Computed values

| Compound | Space group | Functional | Density of states within about 0.2 eV of the Fermi energy [states/eV per atom] | Polycrystalline shear modulus in the Voigt-Reuss-Hill approximation [GPa] | Hill Young's modulus E_H [GPa] | Elastic stiffness coefficient c11 [GPa] | Elastic stiffness coefficient c12 [GPa] | Elastic stiffness coefficient c13 [GPa] |
|---|---|---|---|---|---|---|---|---|
| In₃SbSe₂ | I4/mmm, No. 139 | r²SCAN | 0.298 | 25.13 | 65.52 | 84.92 | 46.23 | 28.53 |
| SrRhSi | P4/nmm, No. 129 | r²SCAN | 0.474 | 32.05 | 76.17 | 136.8 | 47.34 | 17.65 |